Calculated properties

According to B3LYP-D4/C-PCM with 12 explicit outer waters, aqueous [TiO(OH)4]²⁻ (square pyramidal, singlet) has an average Ti=O bond length of 1.695 Å, an average titanium–hydroxide bond distance of 1.985 Å, an average number of solute–outer water hydrogen bonds with the solute as donor of 2.5 and a ⟨nHB⟩ accepted from outer-shell waters of 9.